Calculated properties

1. bare (111) surface of Cu$_2$O, ordered monolayer of the carboxylic acid C12H24O3 (R-COOH → RCOO* + H*, R = 11-hydroxyundecyl, H* on a surface anion), 3.23 molecules per nm², 1 per cell: r2SCAN+rVV10 on rev-vdW-DF2 geometries (remark: not checked against measurements; a non-stoichiometric surface may be more stable; protons moved, so the layer isn't quite the equation's product; includes a rearrangement of the surface) reaction energy per molecule (from the uncoated surface and the gas, negative if favourable) -2.52 eV
2. Ru(0001) (clean surface), ordered monolayer of the thiol C11H24OS (R-SH → RS* + ½ H2, R = 11-hydroxyundecyl), 3.97 molecules per nm², 1 per cell: r2SCAN+rVV10 on rev-vdW-DF2 geometries (remark: not checked against measurements) reaction energy per molecule (from the uncoated surface and the gas, negative if favourable) -3.31 eV, work function of the uncoated surface 5.17 eV
3. Mo(110) (clean surface), ordered monolayer of the carboxylic acid C13H26O2 (R-COOH → RCOO* + ½ H2, R = dodecyl), 4.09 molecules per nm², 2 per cell: r2SCAN+rVV10 on rev-vdW-DF2 geometries (remark: not checked against measurements; a carboxylate has bent over, and binds through its carbon too) reaction energy per molecule (from the uncoated surface and the gas, negative if favourable) -3.41 eV
4. adsorbate-free monoclinic ZrO$_2$($\bar{1}$11) surface, ordered monolayer of the carboxylic acid C19H38O2 (R-COOH → RCOO* + H*, R = octadecyl, H* on a surface anion), 2.25 molecules per nm², 1 per cell: optB88-vdW on rev-vdW-DF2 geometries (remark: not checked against measurements) reaction energy per molecule (from the uncoated surface and the gas, negative if favourable) -4.41 eV
5. OH-covered (0001) face of α-Al$_2$O$_3$ bearing 15.3 bridging OH groups per square nanometre, ordered monolayer of the aminosilane C16H21NSi (O-H* + R-SiMe2(NMe2) → O-SiMe2R* + HNMe2, R = biphenyl-4-yl), 3.41 molecules per nm², 2 per cell: r2SCAN+rVV10 on rev-vdW-DF2 geometries (remark: not checked against measurements; includes a rearrangement of the surface) reaction energy per molecule (from the uncoated surface and the gas, negative if favourable) 0.33 eV
6. (0001) face of α-quartz (SiO$_2$) carrying 9.7 geminal silanol groups per square nanometre, ordered monolayer of the silanetriol C6H8O3Si (O-H* + R-Si(OH)3 → O-Si(OH)2R* + H2O, R = phenyl), 3.25 molecules per nm², 2 per cell: optB88-vdW on rev-vdW-DF2 geometries (remark: not checked against measurements; the silanes aren't cross-linked) reaction energy per molecule (from the uncoated surface and the gas, negative if favourable) -0.88 eV
7. bare rutile SnO2(110), ordered monolayer of the thiol C8H18S (R-SH → RS* + H*, R = octyl, H* on a surface anion), 4.66 molecules per nm², 2 per cell: optB88-vdW on rev-vdW-DF2 geometries (remark: not checked against measurements; sensitive to the slab's thickness; the slab's gap closes, so charge may pass between its sides) reaction energy per molecule (from the uncoated surface and the gas, negative if favourable) -2.14 eV
8. bare Cu(100), ordered monolayer of the sulfonic acid C12H26O3S (R-SO3H → RSO3* + ½ H2, R = dodecyl), 3.94 molecules per nm², 1 per cell: BEEF-vdW on rev-vdW-DF2 geometries (remark: not checked against measurements) reaction energy per molecule (from the uncoated surface and the gas, negative if favourable) -1.85 eV, work function of the uncoated surface 4.73 eV
9. adsorbate-free monoclinic WO$_3$(001) surface, ordered monolayer of the sulfonic acid C8H18O3S (R-SO3H → RSO3* + H*, R = octyl, H* on a surface anion), 1.84 molecules per nm², 1 per cell: r2SCAN+rVV10 on rev-vdW-DF2 geometries (remark: not checked against measurements; protons moved, so the layer isn't quite the equation's product) reaction energy per molecule (from the uncoated surface and the gas, negative if favourable) -1.96 eV
10. W(110) (clean surface), ordered monolayer of the thiol C12H23F3S (R-SH → RS* + ½ H2, R = 12,12,12-trifluorododecyl), 4.04 molecules per nm², 2 per cell: BEEF-vdW on rev-vdW-DF2 geometries (remark: not checked against measurements) reaction energy per molecule (from the uncoated surface and the gas, negative if favourable) -2.95 eV, work function of the uncoated surface 5.07 eV
11. clean anatase TiO$_2$(101) surface, ordered monolayer of the carboxylic acid C9H18O2 (R-COOH → RCOO* + H*, R = octyl, H* on a surface anion), 3.45 molecules per nm², 2 per cell: BEEF-vdW on rev-vdW-DF2 geometries (remark: not checked against measurements; protons moved, so the layer isn't quite the equation's product) reaction energy per molecule (from the uncoated surface and the gas, negative if favourable) -1.46 eV
12. bare (100) surface of TiN, ordered monolayer of the amine C18H39N (R-NH2 → RNH2*, R = octadecyl), 3.74 molecules per nm², 1 per cell: optB88-vdW on rev-vdW-DF2 geometries (remark: not checked against measurements) reaction energy per molecule (from the uncoated surface and the gas, negative if favourable) -2.98 eV
13. bare (10$\bar{1}$0) surface of GaN, ordered monolayer of the thiol C8H18S (R-SH → RS* + H*, R = octyl, H* on a surface anion), 2.43 molecules per nm², 2 per cell: BEEF-vdW on rev-vdW-DF2 geometries (remark: not checked against measurements) reaction energy per molecule (from the uncoated surface and the gas, negative if favourable) -2.99 eV
14. adsorbate-free monoclinic HfO$_2$(001) surface, ordered monolayer of the carboxylic acid C19H38O2 (R-COOH → RCOO* + H*, R = octadecyl, H* on a surface anion), 3.79 molecules per nm², 1 per cell: optB88-vdW on rev-vdW-DF2 geometries (remark: not checked against measurements; includes a rearrangement of the surface) reaction energy per molecule (from the uncoated surface and the gas, negative if favourable) -4.56 eV
15. Si(100)-(2×1):H with one H per dimer Si, ordered monolayer of the alkene C13H27N (Si-H* + R-CH=CH2 → Si-CH2CH2R*, R = 11-aminoundecyl), 3.38 molecules per nm², 2 per cell: optB88-vdW on rev-vdW-DF2 geometries (remark: not checked against measurements) reaction energy per molecule (from the uncoated surface and the gas, negative if favourable) -2.85 eV
16. Ir(111) (clean surface), ordered monolayer of the phosphonic acid C8H19O3P (R-PO(OH)2 → RPO3H* + ½ H2, R = octyl), 4.49 molecules per nm², 2 per cell: rev-vdW-DF2 (remark: not checked against measurements; a thicker slab probably binds a little more strongly) reaction energy per molecule (from the uncoated surface and the gas, negative if favourable) -1.85 eV, reaction energy per area (from the uncoated surface and the gas, negative if favourable) -8.3 eV/nm²
17. Co(0001) (clean surface), ordered monolayer of the amine C18H39N (R-NH2 → RNH2*, R = octadecyl), 4.76 molecules per nm², 1 per cell: optB88-vdW on rev-vdW-DF2 geometries (remark: not checked against measurements) reaction energy per molecule (from the uncoated surface and the gas, negative if favourable) -2.84 eV
18. Au(111) (clean surface), ordered monolayer of the phosphonic acid C10H6F17O3P (R-PO(OH)2 → RPO3H* + ½ H2, R = 1H,1H,2H,2H-perfluorodecyl), 3.43 molecules per nm², 1 per cell: optB88-vdW on rev-vdW-DF2 geometries (remark: not checked against measurements; without the herringbone reconstruction) reaction energy per molecule (from the uncoated surface and the gas, negative if favourable) -1.66 eV
19. bare (10$\bar{1}$0) surface of AlN, ordered monolayer of the thiol C18H38S (R-SH → RS* + H*, R = octadecyl, H* on a surface anion), 2.59 molecules per nm², 2 per cell: optB88-vdW on rev-vdW-DF2 geometries (remark: not checked against measurements) reaction energy per molecule (from the uncoated surface and the gas, negative if favourable) -5.08 eV
20. Ag(111) (clean surface), ordered monolayer of the thiol C12H10S (R-SH → RS* + ½ H2, R = biphenyl-4-yl), 3.47 molecules per nm², 1 per cell: BEEF-vdW on rev-vdW-DF2 geometries (remark: not checked against measurements; without the metal adatoms that real thiolates bind) reaction energy per molecule (from the uncoated surface and the gas, negative if favourable) -0.80 eV